DFT results

Formula  Symmetry  Functional  Remark  Formation enthalpy [eV per atom]  experimental value
La4Au3Ag  Pmm2  SevenNet-0 (machine-learned potential)  -  -0.69  -
tetragonal BaLiSeF  #129  PET-MAD-S 1.6 (machine-learned potential)  -  -2.76  -
tetragonal W5Mo4Fe  #123  AM05  doubtful: it includes the strain energy of another functional's geometry  0.05  -
RbLiGeF6  P312  PBEsol+D3  -  -2.97  -
tetragonal Pd4S  #114  SevenNet-l3i5 (machine-learned potential)  -  -0.18  formation enthalpy -69.036 kJ/mol, or -0.1431 eV/atom (298 K)
tetragonal Pd4AgAuSn2  #129  TPSS  doubtful: it includes the strain energy of another functional's geometry  -0.44  -
rhombohedral MgGaSbS  #160  DFT (LDA)  doubtful: it includes the strain energy of another functional's geometry  -0.70  -
tetragonal CrPt6Mn  #123  SevenNet-l3i5 (machine-learned potential)  -  -0.34  -
trigonal Mo3S4Te2  #156  rev-vdW-DF2  -  -0.70  -
monoclinic CdSr2O3  #12  DFT-HSE06  -  -2.17  -
tetragonal LuAg4  #87  BEEF-vdW  -  -0.18  -
TiV2NiSi2  R-3m  DFT-r2SCAN  -  -0.06  -
tetragonal Rh2MnIn  #123  PET-OMat-S (machine-learned potential)  -  -0.31  -
trigonal Sn3S2Se2Te2  #156  r2SCAN+D3(BJ)  -  -0.33  -
Pt4Co4Al  I4/mmm  DFT-PBEsol  -  -0.26  -
orthorhombic GeTe  #51  MACE-MPA-0 (machine-learned potential)  doubtful: it includes the strain energy of another functional's geometry  -0.06  GeTe (R3m): formation enthalpy -7.8 kcal/mol (298 K)